SrNiN (Cmcm); r2SCAN; highest magnetic moment on any atom: 0.48 μ_B; μ_0M_s: 0.00 T; ferromagnetic stabilization energy relative to the lowest competing magnetic order: -22 meV per magnetic atom
Cd3OsO6 (Ia-3); r2SCAN; highest magnetic moment on any atom: 0.96 μ_B; μ_0M_s: 0.18 T; absolute DOS spin polarization at EF: 100 %; ferromagnetic stabilization energy relative to the lowest competing magnetic order: 29.5 meV per magnetic atom
BaCoInO4 (P6_3); r²SCAN+U; highest magnetic moment on any atom: 2.84 μ_B; μ_0M_s: 0.00 T; ferromagnetic stabilization energy relative to the lowest competing magnetic order: -1 meV per magnetic atom
RuV2O6 (P21/c); r²SCAN+U (remark: the magnetic order is undecided); highest magnetic moment on any atom: 0.93 μ_B; μ_0M_s: 0.26 T; ferromagnetic stabilization energy relative to the lowest competing magnetic order: -46 meV per magnetic atom